DFT results

compound  symmetry  system  theory  remark  result  experiment
Sr2FeNbO6  #14  neutral O monovacancy (site 3 of 3), 40-atom cell  DFT-HSE06  not the ground state  computed widest gap near the Fermi level 1.099 eV; computed gap between filled and empty levels 0.000 eV; net spin moment of the cell 18 μB; largest spin moment on one atom 4.121 μB  undoped Sr2FeNbO6 (cubic double perovskite, Fm-3m): band gap 2.06 eV
ZnS  #156  -  DFT-HSE06  -  computed widest gap near the Fermi level 3.322 eV; computed gap between filled and empty levels 3.322 eV  ZnS (phase not stated): band gap 3.8 eV (298 K)
LaYO2Te  #107  -  DFT-HSE06  -  computed widest gap near the Fermi level 2.245 eV; computed gap between filled and empty levels 2.245 eV  -
Al2B4PAs5  #8  Sb replacing As (site 3 of 5), 1 in 15  DFT-PBEsol  -  computed widest gap near the Fermi level 0.321 eV; computed gap between filled and empty levels 0.321 eV  -